{"compound": "CaCu2Zn2", "space_group": "No. 139", "method": "AM05", "average DOS within approximately ±0.2 eV of the Fermi level [states/eV per atom]": 0.442}
{"compound": "BaCdO2", "space_group": "P3121", "method": "vdW-DF-cx", "calculated bandgap [eV]": 1.7}
{"compound": "AgCuHgSnS4", "space_group": "No. 82", "method": "r2SCAN", "cell volume per atom [Å³/atom]": 23}
{"compound": "AlBP2", "space_group": "Pmn21", "system": "+2.25% uniaxial strain along [100]", "method": "r2SCAN", "unit-cell parameter a [Å]": 3.548, "lattice parameter b [Å]": 6.284, "c lattice constant [Å]": 5.729, "mass density [g/cc]": 2.593, "mean nearest-neighbor separation [Å]": 2.077, "minimum first-shell distance around B [Å]": 1.973}
{"compound": "Y2S2Te", "space_group": "P-3m1", "method": "r2SCAN", "unit-cell parameter a [Å]": 4.477, "c lattice constant [Å]": 7.670, "mass density [g/cc]": 4.609, "mean nearest-neighbor separation [Å]": 2.813}
{"compound": "HfPdCuIn", "space_group": "No. 216", "system": "biaxially strained by +4.5% in the (110) plane", "method": "HSE03", "remark": "without LO-TO splitting", "ω_max(Γ) [cm^-1]": 167}
{"compound": "LaBN2", "space_group": "No. 166", "system": "biaxially strained by -1.5% in the (10-10) plane", "method": "vdW-DF-C09", "ΔE vs. the undeformed cell [meV/atom]": 4.637, "⟨σ∥⟩ (tension positive) [GPa]": -2.976}
{"compound": "α-lithium oxide", "system": "biaxially strained by -3% in the (110) plane", "method": "PBEsol", "ΔE vs. the undeformed cell [meV/atom]": 10.54, "⟨σ∥⟩ (tension positive) [GPa]": -6.662}
{"compound": "Ca2AlAsO6", "space_group": "No. 225", "method": "MACE-MPA-0 (machine-learned potential)", "formation enthalpy [eV/atom]": -2.6}
{"compound": "Zn3Cd2HgTe6", "space_group": "No. 156", "method": "r2SCAN", "cell volume per atom [Å³/atom]": 32}
{"compound": "HfPdAgAl", "space_group": "No. 216", "system": "under 10 GPa", "method": "HSE06", "calculated bandgap [eV]": 0.0}
{"compound": "SnGeSi", "space_group": "No. 156", "system": "biaxially strained by -1% in the (0001) plane", "method": "r2SCAN", "average DOS within approximately ±0.2 eV of the Fermi level [states/eV per atom]": 0.018, "ΔE vs. the undeformed cell [meV/atom]": 2.426, "⟨σ∥⟩ (tension positive) [GPa]": -1.554}